## InGaZnO4 (amorphous, low density, 4.75 g/cm³), Ga atom (bonded to 4 O; 3.28 Å from the defect) at an O vacancy holding one H (charge +1; as H on metal; the missing O was bonded to 2 In and 1 Ga; nearest metals Ga at 1.8 Å, In at 2.3 Å, In at 2.7 Å, Zn at 3.2 Å and In at 3.5 Å)
r2SCAN results
remark: such values missed their lab check; a learned potential made the glass; the sign means little, as η is near 1
⁷¹Ga quadrupolar coupling constant C_Q: -20.4 MHz
quadrupole asymmetry parameter η: 0.95